HISS predicts that H at an interstitial site in low-density amorphous InGaZnO4, ρ = 4.75 g cm⁻³ (S3 (168-atom structural model)) (remark: a learned potential made the glass; the activation energy is too high, to judge by measurements) has a long-range migration barrier from the deepest site (charge +1) of 1.92 eV.
hybrid DFT (HSE06) predicts that O-vacancy defect in an a-In-Ga-O film composition of In:Ga = 1:1 (atomic) (S3 (180-atom structural model)) (remark: a learned potential made the glass; not checked against measurements; the highest saddle's energy is only estimated; corrected for the glass's own relaxation) has a long-range migration barrier from the deepest site (charge +2) of 1.70 eV.
HISS gives H interstitial in amorphous In-Zn-O (In:Zn = 1:1) (averaged over samples) (remark: a learned potential made the glass; the activation energy is too high, to judge by measurements) a long-range migration barrier from the deepest site (charge +1) of 1.33 eV.
DD-PBE0 predicts that O vacancy in amorphous In–Ga–Zn–O with a cation ratio In:Ga:Zn of 5:1:3 (S5 (168-atom structural model)) (remark: a learned potential made the glass; not checked against measurements) has a long-range migration barrier from the deepest site (charge +2) of 1.32 eV.